C4 Mo1 Si3 (P3m1, #156), neutral Mo antisite on the Si site (site 2 of 3), 32-atom simulation cell by DFT-PBEsol => mean density of states in a window of roughly ±0.4 eV centred on EF 0.351 states/eV per atom
pyrite palladium diselenide by DFT (r2SCAN) => mean density of states in a window of roughly ±0.4 eV centred on EF 0.538 states/eV per atom
1T-TiS2 (P-3m1), Ta substituting for Ti, 1 in 9 by PBE+D3(BJ) (remark: doubtful) => mean density of states in a window of roughly ±0.4 eV centred on EF 0.265 states/eV per atom
C15 TaV2 (Fd-3m, #227) by DFT-PBEsol (remark: doubtful) => mean density of states in a window of roughly ±0.4 eV centred on EF 1.006 states/eV per atom